Computed values

At the rev-vdW-DF2//r²SCAN+rVV10 level, the reaction Ru(tmm)(CO)3 → Ru(CO)3* + tmm* (Ru(tmm)(CO)3 = tricarbonyl(trimethylenemethane)ruthenium) at a full inhibitor layer of butanethiol (bound by BuSH → C4H9S* + H*; 5.1 per nm²) on clean TiSi2(001) with the C54 structure (simulation cell cross-section 1.57 nm²) (remark: not checked against measurements; a surface atom is drawn up, over an unknown barrier; from a constrained structure, not a true saddle; its electronic state is in doubt; other bonds change too; the slab has a lower form) shows a saddle-point energy relative to the isolated reactants of 3.53 eV, an activation barrier from the adsorbed state of 3.86 eV and an increase in TS energy caused by the inhibitor, relative to the uninhibited surface, each at its best site of 5.99 eV.
At the optB88-vdW//r²SCAN+rVV10 level, the reaction O-H* + Ru(cymene)(chd) → O-Ru(chd)(cymene·H)* (Ru(cymene)(chd) = (1,3-cyclohexadiene)(p-cymene)ruthenium) at a full inhibitor layer of bis(dimethylamino)dimethylsilane (bound by SiMe2(NMe2)2 + H* → SiC4H12N* + C2H7N; 0.7 per nm²) on amorphous SiO2 with a methylated surface, used as a model of SiOCH, having 2.8 Si-CH3 and 1.4 OH per square nanometer (simulation cell cross-section 1.45 nm²) (remark: not checked against measurements; an unconfirmed saddle; one patch of a glass that a learned potential made; the slab may have a lower form) shows a saddle-point energy relative to the isolated reactants of 0.55 eV, an activation barrier from the adsorbed state of 1.68 eV and an increase in TS energy caused by the inhibitor, relative to the uninhibited surface, each at its best site of 0.19 eV.
At the rev-vdW-DF2//r²SCAN+rVV10 level, the reaction Ru(dmbd)(CO)3 → Ru(dmbd)(CO)3* (between the inhibitors; Ru(dmbd)(CO)3 = tricarbonyl(2,3-dimethylbutadiene)ruthenium) at a full inhibitor layer of acetylacetone (enol) (bound by Hacac → C5H7O2* + ½ H2; 2.5 per nm²), less one molecule per cell, on bare Ru(0001) surface (simulation cell cross-section 1.57 nm²) (remark: not checked against measurements; the top may be a constrained point on the way into the layer) shows a saddle-point energy relative to the isolated reactants of -0.19 eV and an activation barrier from the adsorbed state of 0.49 eV.
According to RPBE//r²SCAN+rVV10, the reaction Ru(acac)2(CO)2 → C12H13O6Ru* + H* (by C-H scission; Ru(acac)2(CO)2 = bis(acetylacetonato)dicarbonylruthenium) on bare W(110) (1.48 nm² cell) (remark: r2SCAN+rVV10 missed its lab check on barriers; a lower path may exist) has a saddle-point energy relative to the isolated reactants of -0.33 eV.
According to HSE06-D3(BJ)//r²SCAN+rVV10, the reaction Hf(NMe2)4 → HfC8H24N4(H)* (in which the surface's O-H bond parts, with what it took from the surface in brackets; Hf(NMe2)4 = tetrakis(dimethylamido)hafnium) at a full inhibitor layer of trimethoxy(propyl)silane (bound by Si(nPr)(OMe)3 + H* → SiC5H13O2* + CH4O; 2.5 per nm²) on a-HfO2 with a surface OH coverage of 6.7 per nm² (simulation cell cross-section 1.19 nm²) (remark: not checked against measurements; an unconfirmed saddle; one patch of a glass that a learned potential made) has a saddle-point energy relative to the isolated reactants of 0.55 eV, an activation barrier from the adsorbed state of 1.25 eV and an increase in TS energy caused by the inhibitor, relative to the uninhibited surface, each at its best site of 3.02 eV.
According to HSE06-D3(BJ)//r²SCAN+rVV10, the reaction O-H* + MoO2Cl2 → O-MoO2Cl* + HCl at a full inhibitor layer of hexafluoroacetylacetone (enol) (bound by Hhfac + OH* → C5HO2F6* + H2O; 2.7 per nm²) on a-Al2O3 with a surface OH coverage of 7.2 per nm² (simulation cell cross-section 1.11 nm²) (remark: not checked against measurements; one patch of a glass that a learned potential made; the slab has a lower form) has a saddle-point energy relative to the isolated reactants of 1.00 eV, an activation barrier from the adsorbed state of 1.45 eV, a reaction energy to the adsorbed products, relative to the separated reactants of 0.19 eV and a reaction energy between isolated reactants and isolated products of 0.33 eV.
According to rev-vdW-DF2//r²SCAN+rVV10, the reaction MoO2(acac)2 → C10H13MoO6* + H* (by C-H scission; MoO2(acac)2 = bis(acetylacetonato)dioxomolybdenum) at a full inhibitor layer of (dimethylamino)trimethylsilane (bound by SiMe3(NMe2) → SiC5H14N* + ½ H2; 2.0 per nm²), less one molecule per cell, on bare Mo(110) (1.54 nm² cell) (remark: not checked against measurements; its electronic state is in doubt) has a saddle-point energy relative to the isolated reactants of -4.92 eV, an activation barrier from the adsorbed state of 0.19 eV, an increase in TS energy caused by the inhibitor, relative to the uninhibited surface, each at its best site of 0.91 eV and a reaction energy to the adsorbed products, relative to the separated reactants of -5.53 eV.
According to r²SCAN on r²SCAN+rVV10 geometries, the reaction Si-O + HF → Si-F + H-O of one molecule with one Si-O bond in amorphous organosilicate dielectric (SiCOH) averaging 0.67 methyl groups per silicon atom (simulated as Si27C18O45H54) (for a single site chosen for its low-energy product, bond length 1.64 Å, the Si under attack bound to 3 O and 1 C and the departing O to 2 Si at 134° to that bond) (remark: barely checked against measurements; the glass is a bond-switching model; probably about 0.2 eV too low, to judge by coupled cluster on molecules) has a transition-state energy relative to the gas-phase molecule and pristine glass of 0.89 eV and a transition-state energy above the molecule's lowest state beside the bond of 1.16 eV.
At the optB88-vdW//r²SCAN+rVV10 level, the reaction [C2H6N]* + Ru(PhEt)(Et-chd) → [C2H6N]Ru(PhEt)* + Et-chd (Ru(PhEt)(Et-chd) = (1-ethyl-1,4-cyclohexadiene)(ethylbenzene)ruthenium) at a full inhibitor layer of bis(dimethylamino)dimethylsilane (bound by SiMe2(NMe2)2 → SiC4H12N* + C2H6N*; 1.1 per nm²) on clean TiN(100) (simulation cell cross-section 1.78 nm²) (remark: not checked against measurements; from a constrained structure, not a true saddle) shows a saddle-point energy relative to the isolated reactants of 2.07 eV.
At the HSE06-D3(BJ)//r²SCAN+rVV10 level, the etch step (*Ge)2SiCl2 + Cl(g) → (*Ge)SiCl3 + *Ge• (Cl• breaking the Si-Ge back bond, from the Si side; once the site has reacted with 1 Cl2; Ge in place of two of the site's Si neighbours) on (2×1) Si(100) with Cl on every dimer atom, one each (1.18 nm^2 surface supercell) (remark: this method missed its lab check on barriers; includes the strain of a crowded layer; semilocal DFT tends to lower or remove radicals' barriers; the path was followed in a higher electronic state; the saddle may be that of another motion; without the halogen atom's spin-orbit coupling) shows a ΔETS (relative to the separated reactants) of -0.22 eV.
According to r²SCAN+rVV10, the reaction [C2F3O2]* + Ru(tmm)(CO)3 → [C2F3O2]Ru(tmm)(CO)2* + CO (Ru(tmm)(CO)3 = tricarbonyl(trimethylenemethane)ruthenium) at a full inhibitor layer of CF3COOH (bound by CF3COOH + NH2* → C2O2F3* + NH3; 3.4 per nm²) on a-Si3N4 with an areal density of 4.3 per nm² for NH2 and 4.3 per nm² for NH (simulation cell cross-section 1.16 nm²) (remark: not checked against measurements; an unconfirmed saddle; its edge-sharing tetrahedra may be unusually reactive; one patch of a glass that a learned potential made; the slab has a lower form) has a saddle-point energy relative to the isolated reactants of 1.21 eV and an activation barrier from the adsorbed state of 1.82 eV.
At the r²SCAN+rVV10 level, the reaction Ru(tmm)(CO)3 → Ru(tmm)(CO)2* + CO* (Ru(tmm)(CO)3 = tricarbonyl(trimethylenemethane)ruthenium) at a full inhibitor layer of acetic acid (bound by AcOH → C2H3O2* + ½ H2; 6.8 per nm²) on bare Co(0001) surface (simulation cell cross-section 1.47 nm²) (remark: not checked against measurements; a structure isn't fully relaxed; a surface atom is drawn up, over an unknown barrier; from a constrained structure, not a true saddle; the inhibitors move aside, over an unknown barrier) shows a saddle-point energy relative to the isolated reactants of 2.96 eV, an activation barrier from the adsorbed state of 3.30 eV and an increase in TS energy caused by the inhibitor, relative to the uninhibited surface, each at its best site of 5.64 eV.
At the PBE0-D3(BJ) on r²SCAN+rVV10 geometries level, the reaction Si-Si + H2O → Si-OH + H-Si of one molecule with one Si-Si bond in amorphous Si44O66 cell representing SiOₓ at x = 1.5 (at one 2.42 Å bond picked for a low transition state and for a low product, with the attacked Si bonded to 2 O and 2 Si, and the leaving Si to 2 O and 2 Si at angles of 102°, 111° and 117° to the bond) (remark: barely checked against measurements; the glass is a bond-switching model; probably about 0.2 eV too low, to judge by coupled cluster on molecules) shows a transition-state energy relative to the gas-phase molecule and pristine glass of 1.21 eV and a transition-state energy above the molecule's lowest state beside the bond of 1.46 eV.
At the rev-vdW-DF2//r²SCAN+rVV10 level, the reaction Ru(EtCp)* + H2 → RuH* + EtCpH on O-bound (ethylcyclopentadienyl)ruthenium fragment from the reaction of (EtCp)2Ru with surface O-H (byproduct EtCpH) on amorphous Ta2O5 having 4.7 OH per nm² (simulation cell cross-section 1.27 nm²) (remark: not checked against measurements; a lower path may exist; one patch of a glass that a learned potential made; the saddle covers only part of the step; the slab has a lower form) shows a saddle-point energy relative to the isolated reactants of 0.90 eV.
At the r²SCAN+rVV10 level, the reaction P-O + HF → P-F + H-O of one molecule with one P-O bond in borophosphosilicate glass (Si28B6P4O75, B:P:Si = 3:2:14) (one scissile bond (1.56 Å, chosen for a low TS), attacked P center bound to 4 O, leaving-group O to 1 P and 1 Si at 147° to the scissile bond) (remark: barely checked against measurements; the glass is a bond-switching model; other bonds change too; probably about 0.2 eV too low, to judge by coupled cluster on molecules; the highest of 3 saddles; the H passes by way of another atom; a higher saddle may lie on the way) shows a transition-state energy relative to the gas-phase molecule and pristine glass of 0.35 eV and a transition-state energy above the molecule's lowest state beside the bond of 0.79 eV.
At the optB88-vdW//r²SCAN+rVV10 level, the reaction Ru(EtCp)2 → C14H17Ru* + H* (by C-H scission; Ru(EtCp)2 = bis(ethylcyclopentadienyl)ruthenium) at a full inhibitor layer of hexanethiol (bound by HexSH → C6H13S* + ½ H2; 6.1 per nm²) on bare Cu(111) surface (simulation cell cross-section 1.48 nm²) (remark: not checked against measurements; a surface atom is drawn up, over an unknown barrier; from a constrained structure, not a true saddle) shows a saddle-point energy relative to the isolated reactants of 5.18 eV, an activation barrier from the adsorbed state of 5.76 eV and an increase in TS energy caused by the inhibitor, relative to the uninhibited surface, each at its best site of 5.01 eV.
At the r²SCAN on r²SCAN+rVV10 geometries level, the reaction Si-N + H2 → Si-H + H-N of one molecule with one Si-N bond in a-Si2N2O (attack at Si bearing 1 O and 3 N, one 1.69 Å bond chosen as representative, leaving N attached to 3 Si with its other bonds 90° and 156° from it) (remark: barely checked against measurements; a learned potential made the glass; probably about 0.2 eV too low, to judge by coupled cluster on molecules; the attacked bond doesn't fully break) shows a transition-state energy relative to the gas-phase molecule and pristine glass of 2.94 eV and a transition-state energy above the molecule's lowest state beside the bond of 2.51 eV.